First-principles data

[TPSS] Ge1 Si3 W2 [Cm] (remark: doubtful: it includes the strain energy of another functional's geometry): formation energy = -0.30 eV/atom
[DFT-PBEsol] Nb1 O6 Ti2 [P312]: formation energy = -2.92 eV/atom